{"formula": "LiCaFeN2", "sg": "P21/c", "xc": "r²SCANh", "band gap by r2SCANh [eV]": 2.11, "excess of the least direct gap over the band gap by r2SCANh [eV]": 0.00}
{"formula": "tetragonal Li₄FeSb₂", "sg": "P4₁22, tetragonal", "xc": "r²SCANh", "band gap by r2SCANh [eV]": 1.01, "excess of the least direct gap over the band gap by r2SCANh [eV]": 0.06}